First-principles data

- amorphous Al<sub>0.62</sub>Ti<sub>0.26</sub>Sr<sub>0.12</sub>O<sub>1.57</sub>: r²SCAN+rVV10 (remark: a learned potential made the glass) density 3.598 g/cm³, Young's modulus 123 GPa, mean coordination of the cations 5.17, mean bond length 1.982 Å, formation energy -3.27 eV/atom
- amorphous La<sub>0.54</sub>Nb<sub>0.36</sub>Ti<sub>0.1</sub>O<sub>1.91</sub>: r²SCAN+rVV10 (remark: a learned potential made the glass) density 5.518 g/cm³, Young's modulus 81.5 GPa, mean coordination of the cations 6.54, mean bond length 2.285 Å, formation energy -3.43 eV/atom
- amorphous Ge<sub>25</sub>Se<sub>39</sub>Te<sub>36</sub>: r²SCAN (remark: a learned potential made the glass) static dielectric constant 13.7
- a-Zn<sub>0.7</sub>Si<sub>0.3</sub>O<sub>x</sub>: r²SCAN (remark: a learned potential made the glass) static dielectric constant 9.97
- amorphous Mg<sub>0.5</sub>Al<sub>0.31</sub>Si<sub>0.19</sub>O<sub>1.345</sub>: r²SCAN (remark: a learned potential made the glass) formation energy -2.976 eV/atom
- amorphous Zn<sub>0.66</sub>W<sub>0.2</sub>In<sub>0.14</sub>O<sub>1.47</sub>: r²SCAN (remark: a learned potential made the glass) static dielectric constant 17.0
- amorphous Ge<sub>50</sub>S<sub>27</sub>Te<sub>23</sub>: r²SCAN+rVV10 (remark: a learned potential made the glass) density 4.611 g/cm³, Young's modulus 32.0 GPa, mean coordination 2.97, mean bond length 2.524 Å, formation energy -0.0553 eV/atom
- amorphous Ge<sub>27</sub>Sb<sub>26</sub>Se<sub>32</sub>Sn<sub>15</sub>: r²SCAN+rVV10 (remark: a learned potential made the glass) density 5.528 g/cm³, Young's modulus 34.8 GPa, mean coordination 3.19, mean bond length 2.681 Å, formation energy -0.0745 eV/atom
- amorphous Zr<sub>0.5</sub>Bi<sub>0.37</sub>Ti<sub>0.13</sub>O<sub>1.815</sub>: r²SCAN+rVV10 (remark: a learned potential made the glass) density 6.534 g/cm³, Young's modulus 87.5 GPa, mean coordination of the cations 5.84, mean bond length 2.161 Å, formation energy -2.82 eV/atom
- amorphous Ca67Zr20La13: r²SCAN (remark: a learned potential made the glass) density 2.732 g/cm³, mean coordination 12.2, mean bond length 3.775 Å, formation energy 0.168 eV/atom
- amorphous Ta<sub>0.8</sub>Ge<sub>0.2</sub>O<sub>2.4</sub>: r²SCAN with HSE06's shift (remark: a learned potential made the glass) calculated Tauc gap 4.72 eV, refractive index at 633 nm 2.037
- amorphous Co<sub>34</sub>Fe<sub>35</sub>Nb<sub>17</sub>Si<sub>14</sub>: r²SCAN (remark: a learned potential made the glass) density 7.875 g/cm³, mean coordination 12.6, mean bond length 2.626 Å, formation energy -0.0603 eV/atom
- amorphous Si<sub>0.55</sub>Zr<sub>0.25</sub>Ti<sub>0.2</sub>O<sub>2</sub>: r²SCAN with HSE06's shift (remark: a learned potential made the glass) calculated Tauc gap 4.68 eV, refractive index at 633 nm 1.792
- amorphous B<sub>16</sub>Fe<sub>56</sub>Ga<sub>19</sub>Mo<sub>9</sub>: r²SCAN (remark: a learned potential made the glass) density 7.718 g/cm³, mean coordination 12.0, mean bond length 2.545 Å, formation energy 0.0248 eV/atom
- amorphous Ge<sub>0.2</sub>Te<sub>0.5</sub>S<sub>0.3</sub>: r²SCAN with HSE06's shift (remark: a learned potential made the glass) refractive index at 1550 nm 3.477
- amorphous Ge<sub>14</sub>Se<sub>86</sub>: r²SCAN (remark: a learned potential made the glass) static dielectric constant 7.89